- non-crystalline InGaZnO<sub>4</sub>, O atom (bonded to 1 In and 2 Ga; 3.80 Å from the defect) at interstitial H (charge +1; as a hydroxyl; nearest metals In at 2.4 Å, Zn at 2.5 Å, Zn at 2.6 Å, In at 2.6 Å and Ga at 2.7 Å): HSE06 on r2SCAN geometries (remark: such values missed their lab check; a learned potential made the glass; the sign means little, as η is near 1) oxygen-17 quadrupolar coupling C_Q -3.01 MHz